Computed values

| formula | system | functional | remark | log10 kb (s⁻¹ per site, unit coverages) at 300 °C |
|---|---|---|---|---|
| reaction Ir(MeCp)(cod)* → Ir(cyclo[C(CH2)CHCHCHCH])(cod)* + H* on Ir(111) | cod: 1,5-cyclooctadiene | harmonic transition-state theory on optB88-vdW//rev-vdW-DF2 | the same calculation in rev-vdW-DF2 missed its lab check on barriers; an adsorbate's ring lies on the surface, and has nearly left its metal | -15.1 |